Computed values

| compound | symmetry | case | method | result |
|---|---|---|---|---|
| ScBeSi | P63/mmc | spin-orbit: if heavy | r2SCAN | logarithmic average phonon frequency ω_log in r2SCAN, including any spin-orbit correction 32.9 meV; electron–phonon coupling constant times mean square phonon energy (r2SCAN, including any spin–orbit correction) 456 meV² |
| tetragonal molybdenum technetium silicide (Mo4TcSi3) | I4/mcm | spin-orbit: if heavy | r2SCAN | logarithmic average phonon frequency ω_log in r2SCAN, including any spin-orbit correction 20.5 meV; clean-limit λL (r2SCAN, SOC-corrected where applicable) 71 nm; coherence length ξ of the defect-free superconductor from r2SCAN, with any correction for spin-orbit interaction 41 nm; superconducting gap variation across the Fermi surface (r2SCAN, SOC-corrected where applicable) 38 %; electron–phonon coupling constant times mean square phonon energy (r2SCAN, including any spin–orbit correction) 391 meV² |
| ZnAl4 | I4/m | spin-orbit: if heavy | r2SCAN | logarithmic average phonon frequency ω_log in r2SCAN, including any spin-orbit correction 23.0 meV; clean-limit λL (r2SCAN, SOC-corrected where applicable) 20 nm; coherence length ξ of the defect-free superconductor from r2SCAN, with any correction for spin-orbit interaction 2325 nm; electron–phonon coupling constant times mean square phonon energy (r2SCAN, including any spin–orbit correction) 322 meV² |
| orthorhombic ScMo2C2H | Imm2 | spin-orbit: if heavy | r2SCAN | logarithmic average phonon frequency ω_log in r2SCAN, including any spin-orbit correction 25.6 meV; clean-limit λL (r2SCAN, SOC-corrected where applicable) 60 nm; coherence length ξ of the defect-free superconductor from r2SCAN, with any correction for spin-orbit interaction 33 nm; superconducting gap variation across the Fermi surface (r2SCAN, SOC-corrected where applicable) 52 %; electron–phonon coupling constant times mean square phonon energy (r2SCAN, including any spin–orbit correction) 1511 meV² |
| cubic lithium nickel copper hydride (Li2NiCuH6) | Fm-3m | spin-orbit: if heavy | r2SCAN | logarithmic average phonon frequency ω_log in r2SCAN, including any spin-orbit correction 65.8 meV; clean-limit λL (r2SCAN, SOC-corrected where applicable) 43 nm; coherence length ξ of the defect-free superconductor from r2SCAN, with any correction for spin-orbit interaction 144 nm; superconducting gap variation across the Fermi surface (r2SCAN, SOC-corrected where applicable) 29 %; electron–phonon coupling constant times mean square phonon energy (r2SCAN, including any spin–orbit correction) 5595 meV² |
| CoBe4Si | F-43m | spin-orbit: if heavy | r2SCAN | logarithmic average phonon frequency ω_log in r2SCAN, including any spin-orbit correction 34.5 meV; clean-limit λL (r2SCAN, SOC-corrected where applicable) 48 nm; coherence length ξ of the defect-free superconductor from r2SCAN, with any correction for spin-orbit interaction 4717 nm; electron–phonon coupling constant times mean square phonon energy (r2SCAN, including any spin–orbit correction) 721 meV² |
| cubic indium sulfide (In3S4) | Fd-3m | spin-orbit: if heavy | r2SCAN | logarithmic average phonon frequency ω_log in r2SCAN, including any spin-orbit correction 9.9 meV; clean-limit λL (r2SCAN, SOC-corrected where applicable) 87 nm; coherence length ξ of the defect-free superconductor from r2SCAN, with any correction for spin-orbit interaction 22 nm; superconducting gap variation across the Fermi surface (r2SCAN, SOC-corrected where applicable) 40 %; electron–phonon coupling constant times mean square phonon energy (r2SCAN, including any spin–orbit correction) 366 meV² |
| hexagonal yttrium indium zirconium nitride (Y2InZrN2) | P6_3/mmc | spin-orbit: if heavy | r2SCAN | logarithmic average phonon frequency ω_log in r2SCAN, including any spin-orbit correction 18.2 meV; electron–phonon coupling constant times mean square phonon energy (r2SCAN, including any spin–orbit correction) 259 meV² |
| cubic Sc3ZrON3 | Pm-3m | spin-orbit: if heavy | r2SCAN | logarithmic average phonon frequency ω_log in r2SCAN, including any spin-orbit correction 43.3 meV; clean-limit λL (r2SCAN, SOC-corrected where applicable) 38 nm; coherence length ξ of the defect-free superconductor from r2SCAN, with any correction for spin-orbit interaction 1547 nm; electron–phonon coupling constant times mean square phonon energy (r2SCAN, including any spin–orbit correction) 872 meV² |
| MgMoB4 | P6/mmm | spin-orbit: if heavy | r2SCAN | logarithmic average phonon frequency ω_log in r2SCAN, including any spin-orbit correction 39.3 meV; clean-limit λL (r2SCAN, SOC-corrected where applicable) 45 nm; coherence length ξ of the defect-free superconductor from r2SCAN, with any correction for spin-orbit interaction 5035 nm; electron–phonon coupling constant times mean square phonon energy (r2SCAN, including any spin–orbit correction) 1061 meV² |
| trigonal Mg4B4O | P-3m1 | spin-orbit: if heavy | r2SCAN | logarithmic average phonon frequency ω_log in r2SCAN, including any spin-orbit correction 52.9 meV; clean-limit λL (r2SCAN, SOC-corrected where applicable) 54 nm; coherence length ξ of the defect-free superconductor from r2SCAN, with any correction for spin-orbit interaction 58 nm; superconducting gap variation across the Fermi surface (r2SCAN, SOC-corrected where applicable) 264 %; electron–phonon coupling constant times mean square phonon energy (r2SCAN, including any spin–orbit correction) 2396 meV² |
| orthorhombic zirconium monogermanide | Cmcm | spin-orbit: if heavy | r2SCAN | logarithmic average phonon frequency ω_log in r2SCAN, including any spin-orbit correction 17.9 meV; electron–phonon coupling constant times mean square phonon energy (r2SCAN, including any spin–orbit correction) 106 meV² |
| tetragonal aluminum titanium nitride (AlTi4N5) | I4/mmm | spin-orbit: if heavy | r2SCAN | logarithmic average phonon frequency ω_log in r2SCAN, including any spin-orbit correction 33.1 meV; London penetration depth λL in the clean limit 43 nm; coherence length ξ of the defect-free superconductor from r2SCAN, with any correction for spin-orbit interaction 26 nm; superconducting gap variation across the Fermi surface (r2SCAN, SOC-corrected where applicable) 29 %; electron–phonon coupling constant times mean square phonon energy (r2SCAN, including any spin–orbit correction) 1442 meV² |
| TiV3O | P4/mmm | spin-orbit: if heavy | r2SCAN | logarithmic average phonon frequency ω_log in r2SCAN, including any spin-orbit correction 26.5 meV; clean-limit λL (r2SCAN, SOC-corrected where applicable) 59 nm; coherence length ξ of the defect-free superconductor from r2SCAN, with any correction for spin-orbit interaction 206 nm; superconducting gap variation across the Fermi surface (r2SCAN, SOC-corrected where applicable) 202 %; electron–phonon coupling constant times mean square phonon energy (r2SCAN, including any spin–orbit correction) 473 meV² |
| Mo2TcC | R-3m | spin-orbit: if heavy | r2SCAN | logarithmic average phonon frequency ω_log in r2SCAN, including any spin-orbit correction 13.8 meV; clean-limit λL (r2SCAN, SOC-corrected where applicable) 53 nm; coherence length ξ of the defect-free superconductor from r2SCAN, with any correction for spin-orbit interaction 15 nm; superconducting gap variation across the Fermi surface (r2SCAN, SOC-corrected where applicable) 30 %; electron–phonon coupling constant times mean square phonon energy (r2SCAN, including any spin–orbit correction) 560 meV² |
| rhombohedral ScV2MoC3H | R3m | spin-orbit: if heavy | r2SCAN | logarithmic average phonon frequency ω_log in r2SCAN, including any spin-orbit correction 37.3 meV; clean-limit λL (r2SCAN, SOC-corrected where applicable) 100 nm; coherence length ξ of the defect-free superconductor from r2SCAN, with any correction for spin-orbit interaction 9 nm; superconducting gap variation across the Fermi surface (r2SCAN, SOC-corrected where applicable) 52 %; electron–phonon coupling constant times mean square phonon energy (r2SCAN, including any spin–orbit correction) 2441 meV² |